Crystal	Symmetry	System	Functional	Remark	Result
Sc2CrO6	I-42m, tetragonal	-	DFT (r2SCAN)	-	a-axis lattice constant 3.854 Å; c 14.12 Å; ρ 3.768 g/cm³; mean NN distance 1.865 Å; mean separation ⟨d⟩ between scandium and its 6 closest neighbors 2.136 Å
Ag2CuAl	P4mm, tetragonal	Sn substituting for Al, substituted fraction x = 1/8	AM05	-	N(E) within ~0.4 eV of EF 0.252 states/eV per atom
Ti2Sn	P63/mmc	(10-10) surface, 12.2 Å film	PET-OMAD-S (machine-learned potential)	-	specific surface energy 1.78 J/m²
MgPtPdAl	F-43m	-	optB88-vdW	doubtful: it includes the strain energy of another functional's geometry	formation enthalpy -0.94 eV per atom
RbGeFBr2	P21/m, monoclinic	neutral Br vacancy, supercell size: 40 atoms	HLE16	-	net spin magnetic moment per cell 0.998 μB; largest single-site spin moment (m_max) 0.414 μB
FrVTe2(001) surface	C2/c, monoclinic	d_slab = 11.3 Å	DFT (r2SCAN)	-	largest single-site spin moment (m_max) 2.215 μB
HfZrMo2O10	P-1, triclinic	-	DFT (r2SCAN)	doubtful	hole eff. mass (directional harmonic avg.) 0.627 m0
Sr2IrO3	Immm, orthorhombic	-	SevenNet-0 (machine-learned potential)	without LO-TO splitting	highest phonon wavenumber at q = 0 (without LO–TO splitting) 541 cm-1